Simulation summary

| Compound | Space group | Theory | Result |
|---|---|---|---|
| In$_{2}$NiCo$_{2}$ | R3m | AM05 | N(E) within ~0.2 eV of E$_{F}$ 1.346 states/eV per atom; spin polarization around the Fermi energy -68.49 %; maximum spin magnetic moment on a single atom 1.518 μ_B |
| LaLuSe2F2 | Amm2 | PBEsol | maximum zone-centre vibrational frequency of the computational cell 431.7 cm^-1; ΔE$_{mix}$ vs. Cmcm LuSeF and Cmcm LaSeF 30.60 meV/atom |